DFT results

PBE predicts that monoclinic AlGaSeS₂ (#8) has an electron effective mass m* of 0.59 mₑ.
PBEsol gives orthorhombic ordered In₀.₅Al₀.₂₅Ga₀.₂₅P₀.₇₅As₀.₂₅ (#38) an electron effective mass m* of 0.09 mₑ.
PBEsol predicts that HfTi2Si3O12 (P1) (remark: doubtful) has an electron effective mass m* of 7.32 mₑ.
r²SCAN gives orthorhombic CdZnMg₅Se₇ (#44) an electron effective mass m* of 0.38 mₑ.
r²SCAN predicts that tetragonal V₂BiLuO₈ (#82) (remark: doubtful) has an electron effective mass m* of 2.55 mₑ.
optB88-vdW predicts that monoclinic PtHfS₂Se₂ (#6) (remark: doubtful) has an electron effective mass m* of 0.53 mₑ.
PBE gives orthorhombic AlAgKF₅ (#47) an electron effective mass m* of 0.65 mₑ.
PBE+D3(BJ) predicts that monoclinic Al₆As₄SbP (#8) (remark: doubtful) has an electron effective mass m* of 0.33 mₑ.
WC predicts that Ge2SSe (P21/m) has an electron effective mass m* of 0.25 mₑ.
PBE+D3(BJ) gives a 2D sheet of monoclinic Ga₃Se₂S (#8) (2 layers) an electron effective mass m* of 0.17 mₑ.
PBE predicts that triclinic HfNF (#2) has an electron effective mass m* of 1.07 mₑ.
PBE+D3(BJ) predicts that a sheet of Sn2S3Se (Cm) (1 layer) (remark: doubtful) has an electron effective mass m* of 0.36 mₑ.
LDA predicts that Mg3Cd4Hg2Zn3S12 (P31m) has an electron effective mass m* of 0.14 mₑ.
PBEsol gives tetragonal TiCu₂LiNaSe₄ (#111) an electron effective mass m* of 1.24 mₑ.
LDA gives a 2D sheet of 4H-GaSe (2 layers) an electron effective mass m* of 0.13 mₑ.
PBEsol+D3 gives orthorhombic Sb2Se3 (Pnma) an electron effective mass m* of 0.18 mₑ. When it is measured, the electron mass is 2.2 m_e.
r²SCAN gives Pb3SSeTe (P3m1) an electron effective mass m* of 0.16 mₑ.
r²SCAN gives triclinic ordered Ga₀.₈Al₀.₂As₀.₂P₀.₂Sb₀.₆ (#1) an electron effective mass m* of 0.19 mₑ.
r²SCAN predicts that monoclinic InAl₂Sc₃N₆ (#8) has an electron effective mass m* of 0.46 mₑ.
PBE predicts that ZrS2 (Pca21) has an electron effective mass m* of 0.82 mₑ.
PBEsol gives hexagonal AlScY₂O₆ (#187) an electron effective mass m* of 0.88 mₑ.
PBE predicts that tetragonal LaSiGeTaO₈ (#119) has an electron effective mass m* of 0.61 mₑ.
PBE predicts that rhombohedral Cs₆OBrCl₃ (#167) has an electron effective mass m* of 0.39 mₑ.
LDA gives LaSiGeNbO8 (I-4m2) an electron effective mass m* of 2.56 mₑ.